First-principles data

β-tungsten monoboride in Cmcm / PET-OMat-S (machine-learned potential) (remark: without LO-TO splitting) / highest phonon wavenumber at q = 0 (without LO–TO splitting): 618 cm⁻¹
cubic CaGeO3 (calcium metagermanate) in Pm-3m, cell parameters taken from CaSiO3 / PBEsol (remark: without LO-TO splitting) / highest phonon wavenumber at q = 0 (without LO–TO splitting): 917 cm⁻¹
tetragonal CaMgGa2Al in I-4m2 / PBEsol (remark: without LO-TO splitting) / highest phonon wavenumber at q = 0 (without LO–TO splitting): 290 cm⁻¹
rhombohedral Ga4PBi2Sb in R3m / r2SCAN (remark: without LO-TO splitting) / highest phonon wavenumber at q = 0 (without LO–TO splitting): 333 cm⁻¹